Calculated properties

Task: estimate the r²SCAN result for the (11-20) surface plane of Ga4AlAs3Sb2 in No. 160 (6.2 Å thick film).
Answer: electron affinity χ 4.71 eV

Q: What does r²SCAN give for the Cu_Zn defect (6-fold site) in SrZn5 in No. 191 (1 out of 30)?
A: The unit-cell parameter a is 5.485 angstrom, the lattice constant c is 4.175 angstrom, the ⟨dNN⟩ (dopant site, 6-fold coordination) is 2.580 angstrom and the volume change per atom is -0.380 %.

Q: What does PBEsol give for the (010) surface plane of Hf2CuGe in No. 11 (11.2 Å thick film)?
A: The surface formation energy is 2.16 J/m2.

Q: What does r²SCAN give for the (100) surface of Ni2AuIn in I-4m2 (7.6 Å film)?
A: The mean distance to the closest neighbouring atom is 2.597 angstrom, the separation of the film's two opposite outermost atomic planes is 6.147 angstrom and the min. internuclear distance is 2.541 angstrom.